First-principles data

Compound  Case  Method  Remark  Excess energy relative to 0.937 rock-salt CaO and 0.063 rock-salt BaO [meV per formula unit]
CaO in the rock-salt structure with Ba occupying 1 of the 16 Ca sites in the cell  stress-free  PBEsol  not checked against measurements  66.2